Simulation summary

Within WC, Si3C in P3m1 (at 5 GPa) is found to have a near-Fermi-level density of states (DOS, window half-width ≈ 0.2 eV) of 0.266 states/eV per atom and an average Fermi velocity of 6.133 10⁵ m/s.

Nb3Mo3RuRh in Pmm2, no. 25 was studied in r²SCAN+SOC, where its near-Fermi-level density of states (DOS, window half-width ≈ 0.2 eV) equals 0.976 states/eV per atom.

Within HSE, Zr4Nb3 in I4/mmm, no. 139 (on the lattice of Ta4Nb3) is found to have a near-Fermi-level density of states (DOS, window half-width ≈ 0.2 eV) of 1.396 states/eV per atom.

Within optB86b-vdW, MgY3N in Pm-3m, no. 221 (-3% biaxial strain in the (001) plane) (remark: doubtful: the average over energy may be far from the value at the Fermi level itself, and can even change the other way) is found to have a near-Fermi-level density of states (DOS, window half-width ≈ 0.2 eV) of 0.985 states/eV per atom.

Within WC, Heusler Co2MnGa in Fm-3m, no. 225 (+2% biaxial strain in the (111) plane, other dimensions held) is found to have a near-Fermi-level density of states (DOS, window half-width ≈ 0.2 eV) of 0.638 states/eV per atom, an average Fermi velocity of 1.855 10⁵ m/s, a near-E_F spin polarization of 65.22 % and a highest spin moment of any atom of 2.692 μ_B. Measurements on unstrained Co2MnGa (L21, Fm-3m) find an ordered moment of 3 μB (for Mn).

Within LDA+SOC, La3AlO in Pm-3m is found to have a near-Fermi-level density of states (DOS, window half-width ≈ 0.2 eV) of 0.642 states/eV per atom.

Within WC, ZrPd2Au in I4/mmm, no. 139 is found to have a near-Fermi-level density of states (DOS, window half-width ≈ 0.2 eV) of 0.335 states/eV per atom and an average Fermi velocity of 5.792 10⁵ m/s.

Within r²SCAN, Pt3In2Cu in P-3m1 (on the lattice of Pt3Ag2Cu) is found to have a near-Fermi-level density of states (DOS, window half-width ≈ 0.2 eV) of 0.522 states/eV per atom, an isotropically averaged Drude plasma energy of 6.790 eV, an in-plane Drude plasma frequency of 6.548 eV, a Drude plasma frequency for light polarized along c of 7.249 eV, an orientation-averaged ρλ product of 8.815 10⁻¹⁶ Ω m² and an in-plane ρλ product of 8.680 10⁻¹⁶ Ω m².

Within MS0, RhAg4 in I4/m (+2.4% uniaxial strain along [001]) is found to have a near-Fermi-level density of states (DOS, window half-width ≈ 0.2 eV) of 0.492 states/eV per atom, an E(ε) − E(0) of 2.238 meV per atom and an applied uniaxial stress (σ > 0 for tension) of 1.958 GPa.

Within r²SCAN+SOC, BaAuGaSn2 in I4mm is found to have a near-Fermi-level density of states (DOS, window half-width ≈ 0.2 eV) of 0.309 states/eV per atom.

Zr2SbS in R3m, no. 160 (on the lattice of Ti2SbS) was studied in OFR2, where its near-Fermi-level density of states (DOS, window half-width ≈ 0.2 eV) equals 0.475 states/eV per atom and its average Fermi velocity equals 5.901 10⁵ m/s.

LiSrZnF6 in P312 (+0.75% biaxial strain in the (0001) plane) was studied in WC, where its near-Fermi-level density of states (DOS, window half-width ≈ 0.2 eV) equals 1.066 states/eV per atom, its E(ε) − E(0) equals 0.130 meV per atom and its ⟨σ_∥⟩ (tension positive) equals 0.543 GPa.